At the PBEsol level, trigonal Ga3In2AlAs6 (P31m, no. 157) (remark: doubtful: the gap is so narrow that the bands may be crossed or inverted) shows a calculated band gap of 0.04 eV.